Simulation summary

Pt1 V2 (space group Fmmm, #69) | MGGAC | mean density of states in a window of roughly ±0.2 eV centred on E$_F$ 1.130 states/eV per atom | Fermi velocity averaged over the Fermi surface 2.973 10⁵ m/s